| formula | symmetry | system | functional | remark | result |
|---|---|---|---|---|---|
| W₂MoSi₆ | C222 | ε = -1.5% along [001], all other strain components zero | PBE | doubtful: it includes the strain energy of another functional's geometry | energy relative to the unstrained cell 9.607 meV/atom |
| Sn₂CSi₅ | Cmm2 | uniaxial strain ∥ [010]: -0.75% | revPBE+D3(BJ) | - | energy relative to the unstrained cell 0.531 meV/atom; uniaxial stress, positive in tension -1.075 GPa |
| zinc-blende aluminum monophosphide | F-43m | under biaxial strain of +3% in the (111) plane, other dimensions fixed | GFN1-xTB (tight binding) | - | energy relative to the unstrained cell 18.32 meV/atom; mean in-plane stress, positive in tension 4.335 GPa |
| ordered Sn₀.₂₅Si₀.₇₅ | Pmn2₁ | [010], [100] shear strain component = +3.6% | PET-MAD-S 1.6 (machine-learned potential) | - | energy relative to the unstrained cell 2.872 meV/atom; shear stress 1.116 GPa |
| CdSnS₂ | R3m | uniaxial strain ∥ [1-100]: -0.75% | LDA | - | energy relative to the unstrained cell 0.162 meV/atom; uniaxial stress, positive in tension -0.270 GPa |
| O1-NiO2 | P-3m1 | +1% biaxial strain in the (0001) plane | PET-MAD-S 1.6+D3(BJ) (machine-learned potential) | - | energy relative to the unstrained cell 2.739 meV/atom; mean in-plane stress, positive in tension 4.245 GPa |
| CaCu5-type LaCo₅ | - | uniaxial strain ∥ [1-100]: -0.5% | PET-OMat-S (machine-learned potential) | - | energy relative to the unstrained cell 0.040 meV/atom; uniaxial stress, positive in tension -0.279 GPa |
| Ge₇C | C2/m | under biaxial strain of +1.5% in the (001) plane | PET-OMAD-S (machine-learned potential) | - | energy relative to the unstrained cell 4.389 meV/atom; mean in-plane stress, positive in tension 2.383 GPa |
| Pb₂SnTiO₆ | Pmm2 | [100], [001] shear strain component = +6.75% | CHGNet 0.3.0 (machine-learned potential) | - | energy relative to the unstrained cell 4.269 meV/atom; shear stress 1.121 GPa |
| ordered PbZr₀.₅Ti₀.₅O₃ | P4mm | under biaxial strain of -3.6% in the (100) plane, other dimensions fixed | PBEsol | - | energy relative to the unstrained cell 38.36 meV/atom; mean in-plane stress, positive in tension -14.23 GPa |
| ordered Ge₀.₂₅Si₀.₇₅O₂ | C2 | under biaxial strain of +1.6% in the (001) plane, other dimensions fixed | MACE-MPA-0 (machine-learned potential) | - | energy relative to the unstrained cell 1.429 meV/atom; mean in-plane stress, positive in tension 0.892 GPa |
| ordered Sc₀.₅In₀.₅N | P4/mmm | uniaxial strain ∥ [001]: -0.75% | PET-OMat-S+D3(BJ) (machine-learned potential) | - | energy relative to the unstrained cell 0.553 meV/atom; uniaxial stress, positive in tension -1.920 GPa |
| Mn₃AgN | P-4m2 | under biaxial strain of -2% in the (001) plane | PBEsol | doubtful | energy relative to the unstrained cell 9.298 meV/atom |
| CdZnTe2 | R3m | -3% biaxial strain in the (0001) plane | PBEsol | doubtful | energy relative to the unstrained cell 15.47 meV/atom |
| heptascandium decachloride (Sc₇Cl₁₀) | C2/m | under biaxial strain of -0.5% in the (001) plane | SevenNet-l3i5 (machine-learned potential) | - | energy relative to the unstrained cell 0.174 meV/atom; mean in-plane stress, positive in tension -0.210 GPa |
| ordered W₀.₅Mo₀.₅S₂ | P-6m2 | under biaxial strain of +2% in the (0001) plane | PBE+D3(BJ) | - | energy relative to the unstrained cell 11.96 meV/atom; mean in-plane stress, positive in tension 5.506 GPa |